Calculated properties

According to ωB97X-D3(BJ), gaseous N2H⁺ (singlet, cation of: diazenyl radical) has a N–N interatomic distance of 1.086 Å, a N-H bond distance of 1.038 Å and a H-N-N angle of 180 degrees.

According to rev-vdW-DF2, Al–Cl bond cleavage in Al(acac)Cl* giving Al(acac)* + Cl* on Al<sub>3</sub>Sc(111) with Al/Sc termination (acac: acetylacetonate) (remark: this method missed its lab check; an earlier saddle may be higher) has a forward barrier E<sub>a</sub>,fwd, referenced to the adsorbed reactant of 0.35 eV.

According to RPBE, a single Ru adatom on the Cu(111) surface alloy with 25 at.% Sb in the outermost layer (remark: not checked against measurements; the adatom is metastable, as it's lower once it enters or rearranges the surface; the added element's arrangement is assumed) has a lowest hopping diffusion barrier of 0.366 eV and an E<sub>a</sub> for exchange with a surface atom of 0.645 eV.

At the r2SCAN meta-GGA level, interstitial O in amorphous InGaZnO4 (charge 0, as a peroxide ion, with O bonded to Ga at 1.91 Å, In at 2.63 Å, and O bonded to In at 2.17 Å, In at 2.24 Å) (remark: a learned potential made the glass) shows an O–O bond distance of 1.484 Å, a highest local vibrational mode frequency of the defect (harmonic, frozen host) of 862 1/cm and an average Bader charge of those O atoms of -0.70 e.

At the RPBE level, a 2-atom Pt cluster on TiN(111), with a full layer of NH in the places of the next N (lowest form found, unreacted with the surface) (remark: the same calculation in r2SCAN+rVV10 missed its lab check; rests on an intact structure that is metastable against reacting with the surface; an idealized termination) shows a per-atom dissociation energy of the supported cluster into isolated adatoms of 0.83 eV, an energy required to detach a single atom from the cluster onto the bare surface as an isolated adatom of 1.66 eV, an excess energy per atom relative to the bulk metal of 2.55 eV and an E<sub>b</sub> = (E<sub>slab</sub> + n E<sub>atom</sub> − E<sub>cluster</sub>/slab)/n of 2.27 eV.

At the binary-encounter-Bethe (BEB) theory on Hartree-Fock orbitals with an ωB97M-V threshold level, gaseous ZnMe(OPh) (name: methyl(phenoxo)zinc) (remark: not checked against measurements) shows a total electron ionization cross section at 50 eV of 17.9 Å², a total electron ionization cross section at 70 eV of 19.2 Å², a total electron ionization cross section at 100 eV of 19.0 Å², a total electron ionization cross section at 200 eV of 15.6 Å², a total electron ionization cross section at 500 eV of 9.54 Å² and a total electron ionization cross section at 1000 eV of 5.93 Å².

According to r2SCAN+rVV10 on rescaled r2SCAN geometries, chlorine trapped by the aluminum vacancy in OsAl [Pm-3m] (4 Al and 3 Os neighbouring Cl, after migration of one Os from its own sublattice to that of Al, energy to create the vacancy included, Cl supplied by Cl<sub>2</sub> gas, Al removed to a pure Al reservoir) (remark: not checked against measurements) has an E<sub>sol</sub> (no ZPE) of 4.48 eV and a dissolution energy with r2SCAN zero-point correction of 4.49 eV.

According to GGA-PBEsol, the band of the rock of CH3 bonded to C (the highest in wavenumber of 3 such; one mode per cell) at the reacting site after the step AsH2C(CH3)3(g) → AsHC(CH3)3* + H* (at two bonded surface atoms (bare Al and bare As)) on clean AlAs(110) (computational cell 1.4 nm² in area) (remark: not checked against measurements; the product may have lower forms; rough, from few k-points) has an in-plane infrared intensity I<sub>x</sub> + I<sub>y</sub> per cell of 27 km/mol.

According to rev-vdW-DF2, TiCpCl2 adsorbed on Si-terminated C54-TiSi2(111) has a smallest bond length between Ti of the adsorbate and Si of the surface of 2.62 Å, a minimum Ti(ads)-Ti(surf) bond distance of 3.39 Å, a smallest bond length between Cl of the adsorbate and Ti of the surface of 2.73 Å, a longest titanium-carbon bond length in the adsorbate of 2.38 Å, a C-C bond length of the adsorbed species of 1.42 Å and a longest titanium-chlorine bond length in the adsorbate of 2.33 Å.

At the harmonic transition-state theory on rev-vdW-DF2 level, the reaction Rh(Me-amd)* + O* → Rh* + CH3NC(CH3)(O)NCH3* on Rh(111) (Me-amd: N,N'-dimethylacetamidinate) (remark: this method missed its lab check on barriers; the saddle is only one stage's, and another may be higher; the barrier may be too low, as DFT didn't follow the whole path; DFT didn't follow the whole path) shows a log10 of the forward rate constant in s⁻¹ at 200 °C, per site at unit coverages of 1.1, a log10 of the forward rate constant in s⁻¹ at 300 °C, per site at unit coverages of 3.0 and a log10 of the forward rate constant in s⁻¹ at 400 °C, per site at unit coverages of 4.4.

At the HSE06 hybrid DFT level, a Si dangling bond (backed by three O) with added OH near the interface of SiO2 on Si(001) (3.1 Å from interface 1 on the amorphous SiO<sub>2</sub> side) (remark: one site in one model; the site was built around H, so may be tight; a lower structure may be missing; not checked against measurements) shows a passivation reaction energy (negative if exothermic) exchanging atoms with O2 molecules and H2 molecules (Fermi level at mid-gap of Si) of -5.73 eV and a ΔE<sub>pass</sub> (from H<sub>2</sub>O, 1/2 H<sub>2</sub> released, E<sub>F</sub> at Si midgap, negative if exothermic) of -3.12 eV.

At the HSE06 on r2SCAN geometries level, an O atom (bonded to 3 In and 1 Ga; 3.24 Å from the defect) at interstitial H (charge -1; as a hydroxyl; nearest metals In at 2.7 Å, In at 2.7 Å, In at 2.7 Å, In at 2.8 Å and In at 2.9 Å) in a-InGaO (In:Ga = 3:1) (remark: such values missed their lab check; a learned potential made the glass; it may ionize in a larger cell; metals trap two of the electrons, and in HSE06 such forms are almost never as stable as charge +1) shows a ¹⁷O QCC (C_Q) of 2.32 MHz.

At the HSE06 (partly with r2SCAN force constants) + T-matrix and Boltzmann transport level, a Ca substitutional on Si in 3C-SiC (charge state +1, 3 unpaired electrons, free-carrier scattering neglected, defect concentration 1 × 10²⁰ cm⁻³) (remark: the same calculation in r2SCAN missed its lab check on dopants that give free carriers; leaves out scattering by the defect's spin or reorientation; may not be converged in the phonon mesh; from a small supercell, whose images affect the defect strongly) shows a phonon thermal conductivity at 300 K with the defect's mass mismatch but unchanged force constants of 451 W/mK.

According to rev-vdW-DF2//PBE0-D3(BJ), the gas-phase reaction Rh(C2H4)2Cp → Rh(C2H4)2 + Cp (remark: not checked against measurements) has a molar reaction enthalpy at 298 K of 345.5 kJ mol⁻¹.

According to r2SCAN+rVV10, trisilylamine adsorbed on bare Co(0001) (associative (non-dissociative) adsorption at 1.19 nm⁻²) (remark: this method missed its lab check; at best metastable, as a reacted form is lower in r2SCAN+rVV10) has an energy of adsorption, negative when adsorption is favorable of -4.27 eV.

According to optB88-vdW//rev-vdW-DF2, O<sub>3</sub>* → O<sub>2</sub>* + O* on Ir(111) at a MeCp precoverage of 1.2 nm⁻² (slab area 1.61 × 10⁻¹⁴ cm² per cell) (remark: not checked against measurements; an adsorbed state may be short-lived; it may split as it lands) has an energy of reaction with all species adsorbed separately of -2.13 eV.

At the r2SCAN + Boltzmann transport with a constant mean free path level, Li<sub>2</sub>CuAs [P6<sub>3</sub>/mmc] (structure optimized with r2SCAN) (remark: not checked against measurements) shows a transverse orbital magnetoresistance ratio averaged over three axes for field times mean free path of 100 T nm of 3.7 %, a transverse orbital magnetoresistance ratio averaged over three axes for field times mean free path of 1000 T nm of 76 %, a longitudinal orbital MR (three-axis average, field × mean free path = 100 T nm) of 0.19 % and a longitudinal orbital MR (three-axis average, field × mean free path = 1000 T nm) of 3.2 %.

According to r2SCAN + SOC, ZrB<sub>12</sub> [Fm-3m] (structure optimized with r2SCAN) has a ρ₀λ figure of merit in the constant-mean-free-path approximation of 13.1 ×10⁻¹⁶ Ω m².

According to r2SCAN on HSE06 geometries, interstitial O in rutile SnO2 [P42/mnm] (charge +1, spin 1/2, about C1 symmetry, nucleus: Sn with 7 O at 1.94 to 2.34 Å, 2.28 Å from the atom with the most spin) has a N↑ − N↓ in the atom's Voronoi cell of -0.002 electrons.

According to r2SCAN+rVV10, the band of the in-plane vibration of H bonded to three Ru (the higher in wavenumber of 2 such; one mode per cell) at the reacting site after the step N2H4 → NHNH2* + H* (N2H4 dissociates at a bond to H) on bare (0001)-oriented Ru (computational cell 1.0 nm² in area) (remark: such values missed their lab check in r2SCAN+rVV10; the product may have lower forms) has a band position (harmonic approximation) of 819 1/cm and a harmonic frequency with H replaced by D of 579 1/cm.

At the scalar-relativistic PBE0 level, the C + Br system (two neutral atoms in free space) (lowest electronic state found, head-on collision, vs. center-of-mass energy) (remark: not checked against measurements) shows a r<sub>min</sub>(E = 1 eV) of 1.374 Å, a r<sub>min</sub>(E = 3 eV) of 1.320 Å, a r<sub>min</sub>(E = 10 eV) of 1.201 Å, a r<sub>min</sub>(E = 30 eV) of 1.036 Å, a r<sub>min</sub>(E = 100 eV) of 0.807 Å and a r<sub>min</sub>(E = 300 eV) of 0.578 Å.

According to rev-vdW-DF2, MoOCl4 adsorbed on bare NiSi(010), in the setting Pnma, whose b is the shortest axis (coverage 0.89 per nm², intact) (remark: may include a relaxation of the slab itself; the thin slab distorts; the surface is metastable, as it has a lower form; at best metastable, as a reacted form is lower in r2SCAN+rVV10) has a shortest O_ads–Si_surf bond distance of 1.68 Å.

At the DD-RSH-CAM level, Zn in an interstitial position in tetragonal GeO<sub>2</sub> shows a nearest-neighbour Zn–O distance, charge state +2 of 1.84 Å and a nearest-neighbour Zn–O distance, charge state +1 of 1.83 Å.

According to GGA-PBEsol, rutile TiO2 ((111) film strained 50% of the way to the lattice of MoO2, space group C2/c, the ideal rutile cell's axes a ≤ b, single domain at 0 K and fixed strain) (remark: the same calculation in r2SCAN+rVV10 missed its lab check; undoped rutile TiO2 comes out much too soft) has a smallest eigenvalue of the static dielectric tensor of 103, a median eigenvalue of the static permittivity tensor ε<sub>s</sub> of 149 and a largest principal static dielectric constant of 344.

According to LC-ωPBE-D3(BJ)/SMD//B3LYP-D4, Y–O bond cleavage in YF<sub>2</sub>(H<sub>2</sub>O)-OY(OH)<sub>2</sub>(H<sub>2</sub>O) (a cluster model of Y<sub>2</sub>O<sub>3</sub>) by HCl in aqueous solution (explicit solvation by 3 extra waters, 1 molar etchant in preassociated form, bond from metal to entering group formed first) (remark: this method missed its lab check; includes the metal's uptake of water; the metal may hold too few waters; forms with a further bridge, which can be much lower, were left out) has a G<sub>rel</sub> of the reactant complex (RC) at 25 °C, with the infinitely separated reactants set to zero of -131.5 kJ mol⁻¹, a Gibbs free energy of the first transition state (Y-Cl bond formation) relative to the separated reactants at 25 °C of -112.7 kJ mol⁻¹, a Gibbs free energy of the intermediate (bond intact, new non-water ligand on the metal) relative to the separated reactants at 25 °C of -118.8 kJ mol⁻¹ and a Gibbs free energy change from the separated reactants to the product complex at 25 °C of -89.3 kJ mol⁻¹.

According to r2SCAN meta-GGA, interstitial H in a stack of orthorhombic Hf0.5Zr0.5O2 between TiN(111) electrodes with 5.6 more O per nm² (2.5 Å from the terminating plane of the electrode at interface 1, density per area 6.3×10¹³ cm⁻²) (remark: one site in one model; the oxide holds a little charge at the Fermi level; only its sign was checked against measurements) has an electron Schottky barrier shift (positive if the effective work function rises) of 0.14 eV.

According to RPBE//r2SCAN+rVV10, F/Mo(100) with 10.1 F atoms nm⁻² adsorbed on the originally clean surface (periodic surface cell, 0.79 nm² in area) (remark: r2SCAN+rVV10 missed its lab check on level shifts; r2SCAN+rVV10's magnetism here may be an artefact) has a φ of 5.60 eV and a change in surface work function compared with the surface before modification of 1.69 eV.

At the rev-vdW-DF2 level, CH<sub>3</sub>CHCHC* dissociation to CH<sub>2</sub>CHCHC* + H* over Si-terminated TiSi(210) (lattice constants b < c < a) (remark: this method missed its lab check) shows a forward barrier E<sub>a</sub>,fwd, referenced to the adsorbed reactant of 0.94 eV.

At the GGA-PBEsol level, perovskite SrTiO<sub>3</sub> with 1 Ti replaced by Ga and 1 O by F in a supercell of 8 formula units (lowest-energy configuration found, zero stress, space group Pm, pseudocubic axes with a ≤ b ≤ c) (remark: not checked against measurements; the cell is polar, so this may be a frozen ferroelectric's response; its symmetry isn't settled; omits the quantum motion that keeps real SrTiO3 non-polar; includes local shifts around the defects) shows a polarization estimated from nominal ionic charges of 11.2 μC/cm².

At the rev-vdW-DF2 on r2SCAN+rVV10 geometries level, one HCl molecule in amorphous Si4O5N2 (at one cell's lowest site, centred 2.72 Å from the nearest atom of the undisturbed glass, closest contact H to O 2.23 Å) (remark: not checked against measurements; a learned potential made the glass; for the intact gas, which may also react with the glass) shows an E(host + dissolved gas) − E(host) − E(free gas) of -0.11 eV.

According to LAK, NiRhP [P4/nmm] (r2SCAN structure) has a Fermi velocity averaged over the Fermi surface of 6.42 ×10⁵ m/s.

At the r2SCAN with semicore states level, an O atom (bonded to 1 In, 1 Ga and 1 Zn at 1.81 to 2.11 Å) in amorphous In-Ga-Zn-O (In:Ga:Zn = 2:2:1) (defect-free, melt-quenched sample 1) (remark: such values missed their lab check; a learned potential made the glass) shows a ¹⁷O QCC (C_Q) of 6.14 MHz.